According to DFT (r2SCAN), an O atom (bonded to 2 In and 2 Zn at 2.02 to 2.27 Å) in amorphous-phase InGaZnO₄ (non-defective cell, melt-quench realization 5) (remark: such values missed their lab check; a learned potential made the glass) has a quadrupole coupling C_Q of ¹⁷O of 2.57 MHz and a field-gradient asymmetry η of 0.37.
At the B2GP-PLYP-D3(BJ)//ωB97X-D3(BJ) level, the gas-phase EI fragmentation SiClBrI₂ + e⁻ → [SiClBrI]⁺ + I + 2e⁻ (remark: not checked against measurements) shows a thermochemical threshold energy at 0 K of 10.42 eV.